{"compound": "YbCuAs", "space_group": "P-62m", "method": "r²SCAN", "shear modulus [GPa]": 44, "Young's modulus [GPa]": 112}
{"compound": "Ta-Ni-Ir-Pt compound Ta₃Ni₄IrPt₂", "space_group": "Pmmn, No. 59", "method": "r²SCAN", "shear modulus [GPa]": 80, "Young's modulus [GPa]": 217}
{"compound": "MgMnSe₂ (magnesium manganese selenide)", "space_group": "P-4m2, No. 115", "method": "r²SCAN", "shear modulus [GPa]": 16, "Young's modulus [GPa]": 44}
{"compound": "tetragonal AlH₄Na", "method": "r²SCAN", "shear modulus [GPa]": 14.8, "Young's modulus [GPa]": 36}
{"compound": "Cs₂Cu₂TiSe₄ (cesium copper titanium selenide)", "space_group": "P4₂/mcm, No. 132", "method": "r2SCAN+rVV10", "shear modulus [GPa]": 21, "Young's modulus [GPa]": 53}
{"compound": "Pt3B2", "space_group": "Pbcn", "method": "r²SCAN", "shear modulus [GPa]": 35, "Young's modulus [GPa]": 100}
{"compound": "VNiB₂ (vanadium nickel boride)", "space_group": "Pnma, No. 62", "method": "r²SCAN", "shear modulus [GPa]": 141, "Young's modulus [GPa]": 358}
{"compound": "Mn-Co-Be compound MnCoBe₄", "space_group": "F-43m, No. 216", "method": "r²SCAN", "shear modulus [GPa]": 143, "Young's modulus [GPa]": 326}